Simulation summary

Q: What does HSE06 give for NiNb (space group Pm-3m) (remark: without LO-TO splitting)?
A: The highest-frequency Γ mode without LO–TO splitting is 102 cm-1.

Q: What does r2SCAN+D3(BJ) give for SnCl2O3S2 (space group P3_121)?
A: The volume per atom is 19.6 Å³/atom.

Q: What does r²SCAN give for beta-Co (AFM ↑↑↓↓)?
A: The net magnetic moment μ is 0.00 μB/atom.
In experiments on Co (fcc, Fm-3m), the saturation moment per atom is 1.7 μB (bulk phase value).

Q: What does PET-OMat-S (machine-learned potential) give for Y5S6 (space group C2/m) (remark: without LO-TO splitting)?
A: The highest-frequency Γ mode without LO–TO splitting is 297 cm-1.

Task: estimate the HSE06 result for cubic perovskite TlNiF3 (space group Pm-3m) (+1% biaxial strain in the (110) plane).
Answer: largest atomic spin magnetic moment 1.802 Bohr magnetons, ΔE vs. the undeformed cell 1.195 meV/atom and average of the two in-plane principal stresses (tension taken as positive) 1.349 GPa

Q: What does GGA-PBEsol give for MgZnTe2 (space group P3m1)?
A: The volume per atom is 30.6 Å³/atom.

Task: estimate the PET-OMat-S (machine-learned potential) result for Ni3CoInBi (space group P-6m2) (remark: without LO-TO splitting).
Answer: highest-frequency Γ mode without LO–TO splitting 227 cm-1

Task: estimate the rMS-RPBEl result for CBr2S4 (space group Pna21) (remark: doubtful: it includes the strain energy of another functional's geometry).
Answer: ΔHf 0.22 eV atom⁻¹

Q: What does PET-OMat-S (machine-learned potential) give for Fe2CoSn (space group F-43m)?
A: The G_VRH is 66.89 GPa, the Hill Young's modulus EH is 173.5 GPa, the C11 is 189.9 GPa, the C12 is 119.0 GPa, the C44 is 102.2 GPa and the ν_VRH is 0.297.

Q: What does HISS give for W3Co2Al3 (space group P-62m) (biaxially strained by +1.2% in the (11-20) plane)?
A: The density of states within about 0.2 eV of the Fermi energy is 0.311 states/eV per atom, the ΔE vs. the undeformed cell is 4.211 meV/atom and the average of the two in-plane principal stresses (tension taken as positive) is 4.216 GPa.

Q: What does GGA-PBEsol give for Zn2SSe (space group P3m1)?
A: The hole effective mass (harmonic mean over directions) is 0.318 mₑ, the G_VRH is 30.61 GPa, the Hill Young's modulus EH is 80.25 GPa, the C11 is 113.6 GPa and the C12 is 53.32 GPa.

Q: What does r2SCAN+D3(BJ) give for C14H14Cl2N2OZn (space group P-1) (at p = 1 GPa) (remark: doubtful)?
A: The hole effective mass (harmonic mean over directions) is 1.801 mₑ.

Q: What does MACE-MPA-0 (machine-learned potential) give for Pb2P3O10 (space group Cm)?
A: The ΔHf is -2.07 eV atom⁻¹.

Q: What does HISS give for V4Co (space group Fmmm) (at p = 12 GPa)?
A: The volume per atom is 11.7 Å³/atom.

Task: estimate the LDA result for Sn2OF2 (space group P4_2/nmc) (remark: doubtful: it includes the strain energy of another functional's geometry).
Answer: ΔHf -1.93 eV atom⁻¹

Task: estimate the HSE06 result for SrCaAg2AsP (space group P-3m1).
Answer: calculated energy band gap 0.59 eV